When ZnCd5S4Te2 (space group P1) is calculated with r²SCAN (remark: doubtful), the hole mass (harmonic mean over directions) is 0.305 m_e.

When Sr2PdPtGe6 (space group Amm2) is calculated with OFR2, the density of states within about 0.4 eV of the Fermi level is 0.328 states/eV per atom.